DFT results

SevenNet-0 (machine-learned potential) predicts that Pb₂ZrNbO₆ (lead zirconium niobium oxide) (space group P4/mmm, No. 123) ((001) plane strained biaxially by +2%) has a volume of 14.8 Å³ per atom. DFT (r2SCAN) predicts that Li₂TaNbO₆ (lithium tantalum niobium oxide) (space group Fm3̄m, No. 225) (under 7.5 GPa pressure) has a volume of 11.8 Å³ per atom.